Q: What does hybrid DFT (HSE06) give for the Mg-vacancy pair (MgSi–VC) in 4H-carborundum (4H polytype, charge +1, spin 1/2, on the hexagonal site of Si and the quasi-cubic site of C, about C1 symmetry, nucleus: C with 3 Si at 1.85 to 1.86 Å and 1 Mg at 2.21 Å, with the most spin)?
A: The principal ¹³C hyperfine value (smallest in size) is -3.58 MHz, the principal ¹³C hyperfine value (middle in size) is -3.64 MHz, the principal ¹³C hyperfine value (largest in size) is 148 MHz and the core-polarization part of the isotropic ¹³C hyperfine coupling is -58.0 MHz.

Q: What does HISS + one-dimensional multiphonon theory with HSE06 coupling give for Rh at the Ga position (RhGa) in wurtzite gallium mononitride (net spin 1 μB at charge +1 and 2 μB at charge 0) (remark: from an extrapolated curve; such values missed their lab check badly, and real capture can be far faster)?
A: The direct multiphonon capture cross-section at 300 K (hole capture at charge 0) is 1.1e-17 cm².

Q: What does transition-state theory on rev-vdW-DF2//r2SCAN+rVV10 give for the reaction O-[C5H13O2Si]* + MoCl5 → O-MoCl4* + [C5H13O2Si]Cl* at a full inhibitor layer of trimethoxy(propyl)silane (bound by Si(nPr)(OMe)3 + H* → SiC5H13O2* + CH4O; 2.0 per nm²), less one molecule per cell, on a-TiO<sub>2</sub> (4.1 OH/nm²) (1.46 nm² cell, gas at 10 Pa) (remark: not checked against measurements; from a constrained structure, not a true saddle; one patch of a glass that a learned potential made; the true top may be higher; with estimated vibrations)?
A: The log10 of the rate constant of the reaction from the adsorbed state in s⁻¹ (400 °C) is 2.7.

Q: What does LAK on r2SCAN geometries give for a Zn atom (bonded to 5 O; to 4 O without the defect; 3.43 Å from the defect) at an O vacancy holding one H (charge -1; as H on metal; the missing O was bonded to 2 In and 2 Zn; nearest metals Zn at 1.6 Å, Zn at 2.2 Å, In at 2.3 Å, In at 2.6 Å and Zn at 3.1 Å) in glassy InGaZnO<sub>4</sub> (remark: such values missed their lab check; a learned potential made the glass; it may ionize in a larger cell; metals trap two of the electrons, and in HSE06 such forms are almost never as stable as charge +1; includes a lasting rearrangement of the glass)?
A: The quadrupole coupling C_Q of ⁶⁷Zn is 24.7 MHz.

Q: What does r2SCAN+rVV10 give for the etch step (*O)3Si(OH) + HF(g) + H2O(g) → (*O)2SiF(OH) + *OH + H2O(g) (HF breaking the Si-O back bond, with H2O as the proton's relay) on α-cristobalite SiO<sub>2</sub>(101) with 4.9 ≡Si-OH per nm² (one OH per surface Si bearing it) (1.63 nm² cell)?
A: The lower bound on the transition state's imaginary frequency is 65 cm-1.

Task: estimate the DFT (r2SCAN) result for a Zn atom (bonded to 4 O; to 5 O without the defect; 2.55 Å from the defect) at an O vacancy (charge 0; the missing O was bonded to 1 In, 1 Ga and 1 Zn; nearest metals Ga at 1.5 Å, In at 1.9 Å, Zn at 2.5 Å, Ga at 3.4 Å and Zn at 3.5 Å) in amorphous InGaZnO_x (In/Ga/Zn molar ratio 2/1/1) (remark: not checked against measurements; a learned potential made the glass; with the core hole its sign may differ).
Answer: initial-state Zn 1s binding-energy shift (relative to its element's mean in the defect-free film) 0.12 eV and initial-state Zn 1s binding-energy shift (relative to the same atom without the defect) 0.40 eV

Task: estimate the hybrid DFT (HSE06) result for Te at the O position (TeO) in baddeleyite-type hafnium(IV) oxide (on the O site with 4 Hf neighbours at a mean 2.20 Å, net spin 0 μB at charge +6 and 1 μB at charge +5) (remark: it has rearranged away from the named sites; one charge is never the lowest (negative U); an unsure charge correction; such energies were too low in their lab check).
Answer: vertical emission energy if radiative (electron capture at charge +6) 2.24 eV

Q: What does r2SCAN molecular dynamics give for a recoiling N atom in AlN (P63mc) (wurtzite structure, bonded to 4 Al, 192-atom cell at 0 K, kicked about 3° off [000-1], 3° from pointing at a bonded neighbour, on a line that passes 0.1 Å from the Al atom 1.9 Å ahead, one trajectory after a recoil of 117 eV)?
A: The distance of the struck atom from its site (at 25.8 fs) is 0.93 Å, the distance of the struck atom from its site (at 38.68 fs) is 1.86 Å, the distance of the struck atom from its site (at 58.77 fs) is 2.11 Å, the distance of the struck atom from its site (at 88.09 fs) is 1.07 Å, the distance of the struck atom from its site (at 130.71 fs) is 0.31 Å and the distance of the struck atom from its site (at 196.79 fs) is 0.86 Å.